Simulation summary

formula & space group & case & method & remark & surface energy [J/m2] \\
\hline
AgInSn & F-43m & (110) surface plane, 4.7 Å thick film & WC & - & 0.69 \\
Sr6GeN2 & C2/m & (110) surface, 9.5 Å film & r2SCAN+SOC & doubtful: it includes the strain energy of another functional's geometry & 0.44 \\
BrTe2ThTl & P2_1/m & (100) surface plane, 9.1 Å thick film & DFT (r2SCAN) & - & 0.08 \\
Bi2PTi6 & P-62m & (10-10) surface plane, 12.5 Å thick film & MACE-MPA-0 (machine-learned potential) & - & 1.11 \\
AgW & Cmme & (100) surface plane, 4.7 Å thick film & DFT (PBEsol) & - & 1.94 \\
Au3CuMg4 & R-3m & (11-20) surface plane, 6.8 Å thick film & DFT (r2SCAN) & - & 0.95 \\
IrV5 & Cmmm & (010) surface plane, 6.2 Å thick film & PET-MAD-S 1.6 (machine-learned potential) & - & 3.26 \\
ordered MgSe0.5Te0.5 & R-3m & (11-20) surface plane, 6.0 Å thick film & hybrid DFT (HSE06) & - & 0.72 \\
Au3Zr & Pmmn & (100) surface plane, 7.2 Å thick film & mBEEF & doubtful: it includes the strain energy of another functional's geometry & 1.28 \\
CHf2Sb & R-3m & (11-20) surface plane, 10.1 Å thick film & r2SCAN+rVV10 & - & 1.98 \\
AlW2 & P-3m1 & (11-20) surface plane, 13.3 Å thick film & EAM (force field) & - & 1.74 \\
NiS2Te & R-3m & (11-20) surface plane, 6.8 Å thick film & DFT (PBEsol) & - & 0.53 \\